DFT results

Q: What does transition-state theory on optB88-vdW//r2SCAN+rVV10 give for W(CO)6 adsorbed on non-crystalline Si3N4 with 4.3 surface NH2 and 4.3 surface NH per square nanometer (1.16 nm² supercell) (remark: not checked against measurements; one patch of a glass that a learned potential made; the slab has a lower form)?
A: The Arrhenius desorption activation energy of the intact molecule at 250 °C is 0.57 eV, the 150 °C rate constant for desorption as the intact molecule, as log10(k/s⁻¹) is 10.0, the 250 °C rate constant for desorption as the intact molecule, as log10(k/s⁻¹) is 11.4, the 350 °C rate constant for desorption as the intact molecule, as log10(k/s⁻¹) is 12.2 and the 450 °C rate constant for desorption as the intact molecule, as log10(k/s⁻¹) is 12.8.

Task: estimate the transition-state theory on rev-vdW-DF2//r2SCAN+rVV10 result for bis(cyclopentadienyl)dimethylhafnium adsorbed on TiN(111), with a full layer of O in the places of the next N, and H on one O in three (0.93 nm² cell) (remark: not checked against measurements).
Answer: Arrhenius desorption activation energy of the intact molecule at 250 °C 0.74 eV, 150 °C rate constant for desorption as the intact molecule, as log10(k/s⁻¹) 9.3, 250 °C rate constant for desorption as the intact molecule, as log10(k/s⁻¹) 11.0, 350 °C rate constant for desorption as the intact molecule, as log10(k/s⁻¹) 12.2 and 450 °C rate constant for desorption as the intact molecule, as log10(k/s⁻¹) 12.9

Task: estimate the transition-state theory on HSE06-D3(BJ)//r2SCAN+rVV10 result for H2 adsorbed on amorphous WO3 with 4.1 OH per nm² (a model of tungsten's native oxide), carrying the product of O-H* + Ru(EtCp)2 → O-Ru(EtCp)* + EtCpH (1.46 nm² supercell) (remark: not checked against measurements; one patch of a glass that a learned potential made).
Answer: Arrhenius desorption activation energy of the intact molecule at 250 °C 0.36 eV, 150 °C rate constant for desorption as the intact molecule, as log10(k/s⁻¹) 11.1, 250 °C rate constant for desorption as the intact molecule, as log10(k/s⁻¹) 11.9, 350 °C rate constant for desorption as the intact molecule, as log10(k/s⁻¹) 12.4 and 450 °C rate constant for desorption as the intact molecule, as log10(k/s⁻¹) 12.8

Task: estimate the transition-state theory on rev-vdW-DF2//r2SCAN+rVV10 result for MoCl5 adsorbed on a full inhibitor layer of butanoic acid (bound by nPrCOOH + OH* → C4H7O2* + H2O; 3.4 per nm²) on amorphous SiO2 with 4.1 OH per nm² (1.45 nm² cell) (remark: not checked against measurements; one patch of a glass that a learned potential made; the slab has a lower form; with estimated vibrations).
Answer: Arrhenius desorption activation energy of the intact molecule at 400 °C 1.04 eV, 250 °C rate constant for desorption as the intact molecule, as log10(k/s⁻¹) 7.5, 400 °C rate constant for desorption as the intact molecule, as log10(k/s⁻¹) 9.8 and 550 °C rate constant for desorption as the intact molecule, as log10(k/s⁻¹) 11.2

Q: What does transition-state theory on rev-vdW-DF2//r2SCAN+rVV10 give for bis(cyclopentadienyl)ruthenium adsorbed on a full inhibitor layer of acetylacetone (enol) (bound by Hacac → C5H7O2* + ½ H2; 2.5 per nm²) on bare ruthenium(0001) (1.57 nm² supercell) (remark: not checked against measurements; with estimated vibrations)?
A: The Arrhenius desorption activation energy of the intact molecule at 250 °C is 0.60 eV, the 150 °C rate constant for desorption as the intact molecule, as log10(k/s⁻¹) is 9.2, the 250 °C rate constant for desorption as the intact molecule, as log10(k/s⁻¹) is 10.6 and the 350 °C rate constant for desorption as the intact molecule, as log10(k/s⁻¹) is 11.5.

Q: What does transition-state theory on optB88-vdW//r2SCAN+rVV10 give for WCl5 adsorbed on a full inhibitor layer of bis(dimethylamino)dimethylsilane (bound by SiMe2(NMe2)2 → SiC4H12N* + C2H6N*; 1.3 per nm²), less one molecule per cell, on bare W(110) (1.48 nm² cell) (remark: not checked against measurements; with estimated vibrations)?
A: The Arrhenius desorption activation energy of the intact molecule at 400 °C is 5.67 eV, the 250 °C rate constant for desorption as the intact molecule, as log10(k/s⁻¹) is -37.1, the 400 °C rate constant for desorption as the intact molecule, as log10(k/s⁻¹) is -24.9 and the 550 °C rate constant for desorption as the intact molecule, as log10(k/s⁻¹) is -17.2.

Task: estimate the transition-state theory on optB88-vdW//r2SCAN+rVV10 result for HfCl4 adsorbed on a full inhibitor layer of trimethoxy(propyl)silane (bound by Si(nPr)(OMe)3 + H* → SiC5H13O2* + CH4O; 2.5 per nm²) on amorphous HfO2 with 6.7 OH per nm² (1.19 nm² cell) (remark: not checked against measurements; it binds more strongly between the inhibitors; one patch of a glass that a learned potential made; rates may be too high at low temperature; with estimated vibrations).
Answer: Arrhenius desorption activation energy of the intact molecule at 250 °C 1.14 eV, 150 °C rate constant for desorption as the intact molecule, as log10(k/s⁻¹) 4.6, 250 °C rate constant for desorption as the intact molecule, as log10(k/s⁻¹) 7.2 and 350 °C rate constant for desorption as the intact molecule, as log10(k/s⁻¹) 8.9

Task: estimate the transition-state theory on HSE06-D3(BJ)//r2SCAN+rVV10 result for MoO2Cl2 adsorbed on amorphous TiO2 with 4.1 OH/nm² (1.46 nm² supercell) (remark: not checked against measurements; one patch of a glass that a learned potential made).
Answer: Arrhenius desorption activation energy of the intact molecule at 250 °C 1.30 eV, 150 °C rate constant for desorption as the intact molecule, as log10(k/s⁻¹) 3.0, 250 °C rate constant for desorption as the intact molecule, as log10(k/s⁻¹) 5.9, 350 °C rate constant for desorption as the intact molecule, as log10(k/s⁻¹) 7.9 and 450 °C rate constant for desorption as the intact molecule, as log10(k/s⁻¹) 9.4

Q: What does transition-state theory on r2SCAN+rVV10 give for MoOCl4 adsorbed on a full inhibitor layer of acetic acid (bound by AcOH → C2H3O* + O* + ½ H2; 3.9 per nm²) on bare molybdenum(110) (1.54 nm² supercell) (remark: not checked against measurements; with estimated vibrations)?
A: The Arrhenius desorption activation energy of the intact molecule at 400 °C is 2.01 eV, the log10 of the prefactor of molecular desorption in s⁻¹ at 400 °C is 17.6, the 250 °C rate constant for desorption as the intact molecule, as log10(k/s⁻¹) is -1.8, the 400 °C rate constant for desorption as the intact molecule, as log10(k/s⁻¹) is 2.5 and the 550 °C rate constant for desorption as the intact molecule, as log10(k/s⁻¹) is 5.2.

Task: estimate the transition-state theory on HSE06-D3(BJ)//r2SCAN+rVV10 result for MoO2Cl2 adsorbed on a full inhibitor layer of bis(dimethylamino)dimethylsilane (bound by SiMe2(NMe2)2 + H* → SiC4H12N* + C2H7N; 1.8 per nm²), less one molecule per cell, on amorphous Al2O3 with 7.2 OH/nm² (1.11 nm² supercell) (remark: not checked against measurements; one patch of a glass that a learned potential made; the slab has a lower form; with estimated vibrations).
Answer: Arrhenius desorption activation energy of the intact molecule at 400 °C 1.52 eV, 250 °C rate constant for desorption as the intact molecule, as log10(k/s⁻¹) 3.1, 400 °C rate constant for desorption as the intact molecule, as log10(k/s⁻¹) 6.4 and 550 °C rate constant for desorption as the intact molecule, as log10(k/s⁻¹) 8.4

Task: estimate the transition-state theory on optB88-vdW//r2SCAN+rVV10 result for RuO4 adsorbed on a full inhibitor layer of acetylacetone (enol) (bound by Hacac → C5H7O2* + ½ H2; 2.7 per nm²) on bare Cu(111) (1.48 nm² cell) (remark: not checked against measurements; the inhibitors move aside, over an unknown barrier; with estimated vibrations).
Answer: Arrhenius desorption activation energy of the intact molecule at 250 °C 3.14 eV, 150 °C rate constant for desorption as the intact molecule, as log10(k/s⁻¹) -20.4, 250 °C rate constant for desorption as the intact molecule, as log10(k/s⁻¹) -13.2 and 350 °C rate constant for desorption as the intact molecule, as log10(k/s⁻¹) -8.4